Calculated properties

| formula | space group | system | functional | lowest optical phonon at the zone centre (negative if imaginary) [cm⁻¹] |
|---|---|---|---|---|
| TiNH | F-43m | on the lattice of ZrNH | HSE06 | -279.0 |